First-principles data

With HSE06 with spin–orbit coupling, we obtain for GaAl2Te3 (No. 12) a number density of carriers of each sign without doping at 900 K of 8.5e+14 per cm³.

Calculations on BiTeCl (P63mc) with HSE06 with spin–orbit coupling yield a number density of carriers of each sign without doping at 600 K of 1.2e+16 per cm³ and a number density of carriers of each sign without doping at 900 K of 2.8e+17 per cm³.

Calculations on MgCuAs (No. 129) with HSE06 with spin–orbit coupling yield a number density of carriers of each sign without doping at room temperature of 3e+17 per cm³, a number density of carriers of each sign without doping at 600 K of 5.7e+18 per cm³ and a number density of carriers of each sign without doping at 900 K of 2.1e+19 per cm³.

Calculations on WO3 (P-421m) with r2SCAN with spin–orbit coupling yield a number density of carriers of each sign without doping at 900 K of 1.6e+16 per cm³.

With r2SCAN with spin–orbit coupling, we obtain for Bi2OS2 (No. 36) (remark: The undoped crystal's own electrons and holes change the coefficient by 10 μV/K or more up to 10¹⁸ per cm³ at 900 K, and the second set's often at heavier doping and lower temperature too. Those values hang on the gap, and on giving electrons and holes the same relaxation time. r2SCAN usually makes a gap too narrow. HSE06 gives these bands a gap of 1.29 eV) a number density of carriers of each sign without doping at 600 K of 2.5e+15 per cm³ and a number density of carriers of each sign without doping at 900 K of 1.5e+17 per cm³.

Calculations on Sr3In2P4 (Pnnm) with r2SCAN with spin–orbit coupling (remark: The undoped crystal's own electrons and holes change the coefficient by 10 μV/K or more up to 10¹⁸ per cm³ at 900 K, and the second set's often at heavier doping and lower temperature too. Those values hang on the gap, and on giving electrons and holes the same relaxation time. r2SCAN usually makes a gap too narrow. HSE06 gives these bands a gap of 1.33 eV) yield a number density of carriers of each sign without doping at 600 K of 1.6e+15 per cm³ and a number density of carriers of each sign without doping at 900 K of 1.1e+17 per cm³.

Calculations on rock-salt zirconium monocarbide (No. 225) with r2SCAN with spin–orbit coupling (remark: The undoped crystal's own electrons and holes change the coefficient by 10 μV/K or more up to 10²¹ per cm³ at 300 K, up to 10²¹ at 600 K and up to 10²¹ at 900 K, and the second set's often at heavier doping and lower temperature too. Those values, of which some even have their sign reversed, hang on the overlap, and on giving electrons and holes the same relaxation time. r2SCAN can close a real gap. HSE06 gives these bands no gap) yield a number density of carriers of each sign without doping at room temperature of 1e+21 per cm³, a number density of carriers of each sign without doping at 600 K of 1.1e+21 per cm³ and a number density of carriers of each sign without doping at 900 K of 1.2e+21 per cm³.

With r2SCAN with spin–orbit coupling, we obtain for chalcopyrite magnesium silicon phosphide a number density of carriers of each sign without doping at 900 K of 2.6e+15 per cm³.

Calculations on PdSeO3 (C2/m) with r2SCAN with spin–orbit coupling (remark: The undoped crystal's own electrons and holes change the coefficient by 10 μV/K or more up to 10¹⁸ per cm³ at 600 K and up to 10¹⁹ at 900 K, and the second set's often at heavier doping and lower temperature too. Those values, of which some even have their sign reversed, hang on the gap, and on giving electrons and holes the same relaxation time. r2SCAN usually makes a gap too narrow. HSE06 gives these bands a gap of 2.18 eV) yield a number density of carriers of each sign without doping at 600 K of 3.2e+17 per cm³ and a number density of carriers of each sign without doping at 900 K of 5.6e+18 per cm³.

Calculations on TlScS2 (P63/mmc) with r2SCAN with spin–orbit coupling (remark: The undoped crystal's own electrons and holes change the coefficient by 10 μV/K or more up to 10¹⁸ per cm³ at 900 K, and the second set's often at heavier doping and lower temperature too. Those values hang on the gap, and on giving electrons and holes the same relaxation time. r2SCAN usually makes a gap too narrow. HSE06 gives these bands a gap of 1.27 eV) yield a number density of carriers of each sign without doping at 600 K of 6.7e+15 per cm³ and a number density of carriers of each sign without doping at 900 K of 3.1e+17 per cm³.

With r2SCAN with spin–orbit coupling, we obtain for CuAlSnS4 (No. 74) (remark: The undoped crystal's own electrons and holes change the coefficient by 10 μV/K or more up to 10¹⁸ per cm³ at 600 K and up to 10¹⁹ at 900 K, and the second set's often at heavier doping and lower temperature too. Those values, of which some even have their sign reversed, hang on the gap, and on giving electrons and holes the same relaxation time. r2SCAN usually makes a gap too narrow. HSE06 gives these bands a gap of 1.46 eV) a number density of carriers of each sign without doping at 600 K of 7.6e+16 per cm³ and a number density of carriers of each sign without doping at 900 K of 2.2e+18 per cm³.

With r2SCAN with spin–orbit coupling, we obtain for 1T-HfTe2 (P-3m1) (remark: The undoped crystal's own electrons and holes change the coefficient by 10 μV/K or more up to 10²⁰ per cm³ at 300 K, up to 10²⁰ at 600 K and up to 10²¹ at 900 K, and the second set's often at heavier doping and lower temperature too. Those values, of which some even have their sign reversed, hang on the overlap, and on giving electrons and holes the same relaxation time. r2SCAN can close a real gap. HSE06 gives these bands no gap) a number density of carriers of each sign without doping at room temperature of 3.2e+20 per cm³, a number density of carriers of each sign without doping at 600 K of 3.7e+20 per cm³ and a number density of carriers of each sign without doping at 900 K of 4.3e+20 per cm³.

With HSE06 with spin–orbit coupling, we obtain for lithium monophosphide (No. 14) a number density of carriers of each sign without doping at 900 K of 1.1e+16 per cm³.

With HSE06 with spin–orbit coupling, we obtain for PdO2 (Pnnm) a number density of carriers of each sign without doping at 900 K of 1e+17 per cm³.

Calculations on ScSeS (No. 12) with r2SCAN with spin–orbit coupling (remark: The undoped crystal's own electrons and holes change the coefficient by 10 μV/K or more up to 10¹⁹ per cm³ at 600 K and up to 10²⁰ at 900 K, and the second set's often at heavier doping and lower temperature too. Those values hang on the gap, and on giving electrons and holes the same relaxation time. r2SCAN usually makes a gap too narrow. HSE06 gives these bands a gap of 0.89 eV) yield a number density of carriers of each sign without doping at room temperature of 2.5e+16 per cm³, a number density of carriers of each sign without doping at 600 K of 2.8e+18 per cm³ and a number density of carriers of each sign without doping at 900 K of 1.9e+19 per cm³.

Calculations on SiTe (Cm) with HSE06 with spin–orbit coupling yield a number density of carriers of each sign without doping at 600 K of 1.4e+16 per cm³ and a number density of carriers of each sign without doping at 900 K of 5.7e+17 per cm³.

With HSE06 with spin–orbit coupling, we obtain for MoTe2 (P21/m) a number density of carriers of each sign without doping at room temperature of 4.4e+19 per cm³, a number density of carriers of each sign without doping at 600 K of 1.2e+20 per cm³ and a number density of carriers of each sign without doping at 900 K of 2.1e+20 per cm³.

With r2SCAN with spin–orbit coupling, we obtain for silver aluminium telluride (No. 122) a number density of carriers of each sign without doping at 900 K of 1.1e+15 per cm³.

With r2SCAN with spin–orbit coupling, we obtain for YbCd2Sb2 (No. 164) (remark: The undoped crystal's own electrons and holes change the coefficient by 10 μV/K or more up to 10²¹ per cm³ at 300 K, up to 10²¹ at 600 K and up to 10²¹ at 900 K, and the second set's often at heavier doping and lower temperature too. Those values, of which some even have their sign reversed, hang on the overlap, and on giving electrons and holes the same relaxation time. r2SCAN can close a real gap) a number density of carriers of each sign without doping at room temperature of 4.6e+20 per cm³, a number density of carriers of each sign without doping at 600 K of 8.1e+20 per cm³ and a number density of carriers of each sign without doping at 900 K of 1.2e+21 per cm³.

With r2SCAN with spin–orbit coupling, we obtain for MgZrN2 (No. 141) (remark: The undoped crystal's own electrons and holes change the coefficient by 10 μV/K or more up to 10¹⁸ per cm³ at 900 K, and the second set's often at heavier doping and lower temperature too. Those values hang on the gap, and on giving electrons and holes the same relaxation time. r2SCAN usually makes a gap too narrow. HSE06 gives these bands a gap of 1.57 eV) a number density of carriers of each sign without doping at 600 K of 2.9e+15 per cm³ and a number density of carriers of each sign without doping at 900 K of 1.4e+17 per cm³.

With r2SCAN with spin–orbit coupling, we obtain for CaPt3O6 (Cmmm) (remark: The undoped crystal's own electrons and holes change the coefficient by 10 μV/K or more up to 10¹⁸ per cm³ at 300 K, up to 10²⁰ at 600 K and up to 10²⁰ at 900 K, and the second set's often at heavier doping and lower temperature too. Those values hang on the gap, and on giving electrons and holes the same relaxation time. r2SCAN usually makes a gap too narrow. HSE06 gives these bands a gap of 1.02 eV) a number density of carriers of each sign without doping at room temperature of 1.2e+18 per cm³, a number density of carriers of each sign without doping at 600 K of 3.5e+19 per cm³ and a number density of carriers of each sign without doping at 900 K of 1.3e+20 per cm³.

Calculations on CuAu-ordered copper indium telluride (No. 115) with r2SCAN with spin–orbit coupling (remark: The undoped crystal's own electrons and holes change the coefficient by 10 μV/K or more up to 10¹⁸ per cm³ at 300 K, up to 10¹⁹ at 600 K and up to 10²⁰ at 900 K, and the second set's often at heavier doping and lower temperature too. Those values, of which some even have their sign reversed, hang on the gap, and on giving electrons and holes the same relaxation time. r2SCAN usually makes a gap too narrow. HSE06 gives these bands a gap of 0.63 eV) yield a number density of carriers of each sign without doping at room temperature of 8.6e+16 per cm³, a number density of carriers of each sign without doping at 600 K of 2.4e+18 per cm³ and a number density of carriers of each sign without doping at 900 K of 1e+19 per cm³.

With HSE06 with spin–orbit coupling, we obtain for Sc2S3 (C2/m) a number density of carriers of each sign without doping at 900 K of 7.7e+14 per cm³.

With r2SCAN with spin–orbit coupling, we obtain for BaCu2O4 (No. 88) (remark: The undoped crystal's own electrons and holes change the coefficient by 10 μV/K or more up to 10¹⁸ per cm³ at 600 K and up to 10²⁰ at 900 K, and the second set's often at heavier doping and lower temperature too. Those values hang on the gap, and on giving electrons and holes the same relaxation time. r2SCAN usually makes a gap too narrow. HSE06 gives these bands a gap of 2.22 eV; The holes are so heavy that they may hop rather than move in bands, which the calculation assumes) a number density of carriers of each sign without doping at 600 K of 3.2e+17 per cm³ and a number density of carriers of each sign without doping at 900 K of 1.1e+19 per cm³.

With r2SCAN with spin–orbit coupling, we obtain for YCu2InO4 (No. 164) (remark: The undoped crystal's own electrons and holes change the coefficient by 10 μV/K or more up to 10¹⁸ per cm³ at 600 K and up to 10¹⁹ at 900 K, and the second set's often at heavier doping and lower temperature too. Those values, of which some even have their sign reversed, hang on the gap, and on giving electrons and holes the same relaxation time. r2SCAN usually makes a gap too narrow. HSE06 gives these bands a gap of 1.89 eV) a number density of carriers of each sign without doping at 600 K of 5e+16 per cm³ and a number density of carriers of each sign without doping at 900 K of 1.5e+18 per cm³.

With HSE06 with spin–orbit coupling, we obtain for InAsS3 (No. 36) a number density of carriers of each sign without doping at 900 K of 1.2e+16 per cm³.

With HSE06 with spin–orbit coupling, we obtain for Cu2HgSnTe3S (No. 8) a number density of carriers of each sign without doping at room temperature of 2.5e+16 per cm³, a number density of carriers of each sign without doping at 600 K of 1.1e+18 per cm³ and a number density of carriers of each sign without doping at 900 K of 5.3e+18 per cm³.

Calculations on bismuth oxyselenide (No. 15) with HSE06 with spin–orbit coupling yield a number density of carriers of each sign without doping at 900 K of 3e+16 per cm³.

With r2SCAN with spin–orbit coupling, we obtain for SnGe4Te4Se (No. 160) (remark: The undoped crystal's own electrons and holes change the coefficient by 10 μV/K or more up to 10¹⁸ per cm³ at 600 K and up to 10¹⁹ at 900 K, and the second set's often at heavier doping and lower temperature too. Those values hang on the gap, and on giving electrons and holes the same relaxation time. r2SCAN usually makes a gap too narrow. HSE06 gives these bands a gap of 0.61 eV) a number density of carriers of each sign without doping at room temperature of 1.5e+15 per cm³, a number density of carriers of each sign without doping at 600 K of 5e+17 per cm³ and a number density of carriers of each sign without doping at 900 K of 5.4e+18 per cm³.

With HSE06 with spin–orbit coupling, we obtain for MgMo3S4 (No. 2) a number density of carriers of each sign without doping at 900 K of 4.5e+15 per cm³.

Calculations on Bi3InS6 (No. 36) with HSE06 with spin–orbit coupling yield a number density of carriers of each sign without doping at 900 K of 6.2e+16 per cm³.

With r2SCAN with spin–orbit coupling, we obtain for WMo2Te6 (No. 156) (remark: The undoped crystal's own electrons and holes change the coefficient by 10 μV/K or more up to 10¹⁸ per cm³ at 600 K and up to 10¹⁹ at 900 K, and the second set's often at heavier doping and lower temperature too. Those values hang on the gap, and on giving electrons and holes the same relaxation time. r2SCAN usually makes a gap too narrow. HSE06 gives these bands a gap of 0.87 eV) a number density of carriers of each sign without doping at 600 K of 1.4e+17 per cm³ and a number density of carriers of each sign without doping at 900 K of 2.6e+18 per cm³.